First-principles data

HSE06 + SOC predicts that n-type carriers in CaSc2O4 [Cmcm] has a maximum power factor per unit relaxation time (PF/τ) at 300 K of 4.5 ×10¹⁰ W/(m K² s), a maximum power factor per unit relaxation time (PF/τ) at 600 K of 12 ×10¹⁰ W/(m K² s) and a maximum power factor per unit relaxation time (PF/τ) at 900 K of 23 ×10¹⁰ W/(m K² s). HSE06 + SOC gives holes in the valence band of SbTeI [C2/m] a maximum power factor per unit relaxation time (PF/τ) at 300 K of 6.6 ×10¹⁰ W/(m K² s), a maximum power factor per unit relaxation time (PF/τ) at 600 K of 21 ×10¹⁰ W/(m K² s) and a maximum power factor per unit relaxation time (PF/τ) at 900 K of 40 ×10¹⁰ W/(m K² s). r²SCAN + SOC gives n-type carriers in YGaO3 [P6_3/mmc] a maximum power factor per unit relaxation time (PF/τ) at 300 K of 2.5 ×10¹⁰ W/(m K² s), a maximum power factor per unit relaxation time (PF/τ) at 600 K of 7.0 ×10¹⁰ W/(m K² s) and a maximum power factor per unit relaxation time (PF/τ) at 900 K of 13 ×10¹⁰ W/(m K² s). r²SCAN + SOC gives n-type carriers in LaPdAs [P6_3/mmc] (remark: The undoped crystal's own electrons and holes change the coefficient by 10 μV/K or more up to 10²¹ per cm³ at 300 K, up to 10²¹ at 600 K and up to 10²¹ at 900 K, and the second set's often at heavier doping and lower temperature too. Those values, of which some even have their sign reversed, hang on the overlap, and on giving electrons and holes the same relaxation time. r2SCAN can close a real gap. HSE06 gives these bands no gap) a maximum power factor per unit relaxation time (PF/τ) at 300 K of 6.7 ×10¹⁰ W/(m K² s), a maximum power factor per unit relaxation time (PF/τ) at 600 K of 21 ×10¹⁰ W/(m K² s) and a maximum power factor per unit relaxation time (PF/τ) at 900 K of 21 ×10¹⁰ W/(m K² s). HSE06 + SOC predicts that electrons in BiGeTe3 [C2/m] has a maximum power factor per unit relaxation time (PF/τ) for Seebeck magnitudes ≥ 100 μV/K at 600 K of 32 ×10¹⁰ W/(m K² s). HSE06 + SOC gives electrons in CoAsS [Pmn21] a maximum power factor per unit relaxation time (PF/τ) for Seebeck magnitudes ≥ 100 μV/K at 300 K of 7.5 ×10¹⁰ W/(m K² s). r²SCAN + SOC gives holes in the valence band of SmBi2O4I [P4/mmm] a maximum power factor per unit relaxation time (PF/τ) at 300 K of 17 ×10¹⁰ W/(m K² s), a maximum power factor per unit relaxation time (PF/τ) at 600 K of 33 ×10¹⁰ W/(m K² s) and a maximum power factor per unit relaxation time (PF/τ) at 900 K of 49 ×10¹⁰ W/(m K² s). HSE06 + SOC gives holes in the valence band of RbLaS2 [R-3m] a maximum power factor per unit relaxation time (PF/τ) at 300 K of 18 ×10¹⁰ W/(m K² s), a maximum power factor per unit relaxation time (PF/τ) at 600 K of 37 ×10¹⁰ W/(m K² s) and a maximum power factor per unit relaxation time (PF/τ) at 900 K of 49 ×10¹⁰ W/(m K² s). HSE06 + SOC gives holes in the valence band of Sc3TlC [Pm-3m] a maximum power factor per unit relaxation time (PF/τ) at 300 K of 7.0 ×10¹⁰ W/(m K² s), a maximum power factor per unit relaxation time (PF/τ) at 600 K of 22 ×10¹⁰ W/(m K² s) and a maximum power factor per unit relaxation time (PF/τ) at 900 K of 37 ×10¹⁰ W/(m K² s). r²SCAN + SOC predicts that n-type carriers in La3AuO6 [P2/m] has a maximum power factor per unit relaxation time (PF/τ) at 300 K of 6.9 ×10¹⁰ W/(m K² s), a maximum power factor per unit relaxation time (PF/τ) at 600 K of 16 ×10¹⁰ W/(m K² s) and a maximum power factor per unit relaxation time (PF/τ) at 900 K of 24 ×10¹⁰ W/(m K² s). HSE06 + SOC gives n-type carriers in jadeite (NaAlSi2O6) [C2/c] a maximum power factor per unit relaxation time (PF/τ) at 300 K of 2.7 ×10¹⁰ W/(m K² s), a maximum power factor per unit relaxation time (PF/τ) at 600 K of 7.7 ×10¹⁰ W/(m K² s) and a maximum power factor per unit relaxation time (PF/τ) at 900 K of 14 ×10¹⁰ W/(m K² s). r²SCAN + SOC predicts that n-type carriers in Na3MgHP2O8 [P-1] has a maximum power factor per unit relaxation time (PF/τ) at 300 K of 2.9 ×10¹⁰ W/(m K² s), a maximum power factor per unit relaxation time (PF/τ) at 600 K of 8.2 ×10¹⁰ W/(m K² s) and a maximum power factor per unit relaxation time (PF/τ) at 900 K of 15 ×10¹⁰ W/(m K² s).